Simulation summary

Q: What does DFT-HSE06 give for monoclinic Al6La4O16Sr (#6)?
A: The calculated energy band gap is 5.28 eV.

Task: estimate the DFT-HSE06 result for monoclinic Cd3InLiS5 (#6).
Answer: calculated energy band gap 1.96 eV

Q: What does DFT-HSE06 give for double perovskite GeLa2MgO6?
A: The calculated energy band gap is 6.11 eV.

Task: estimate the DFT-HSE06 result for Zn3Al14O24 (I-4m2).
Answer: calculated energy band gap 5.24 eV

Q: What does DD-r2SCANH with spin-orbit coupling give for Mg24HgZn7O32 (P-42m)?
A: The calculated energy band gap is 4.14 eV.

Q: What does DFT-r2SCAN give for hexagonal GeMo2Ni3 (#194)?
A: The calculated energy band gap is 0.00 eV.

Q: What does DFT-HSE06 give for trigonal Mg5P4Sr (#164)?
A: The calculated energy band gap is 1.88 eV.

Q: What does DFT-HSE06 give for Ra3SnSi3Se (Cm)?
A: The calculated energy band gap is 0.99 eV.

Q: What does GW (G0W0@r2SCAN) give for trigonal Mo3S8 (#156) (start: r²SCAN)?
A: The calculated energy band gap is 1.99 eV.

Q: What does r2SCAN+U give for PbMo2O8 (I-4)?
A: The calculated energy band gap is 0.66 eV.

Task: estimate the DFT-HSE06 result for monoclinic IrO9P3 (#9).
Answer: calculated energy band gap 4.30 eV

Q: What does DFT-HSE06 give for rhombohedral CaLi2Mg2N2O (#166)?
A: The calculated energy band gap is 3.33 eV.